Computed values

Ga2InSb3Se6Te3, 2D slab by LDA (remark: doubtful: it includes the strain energy of another functional's geometry) -> energy of mixing from SbGaSe2Te and SbInSe2Te as such sheets -1.695 meV/atom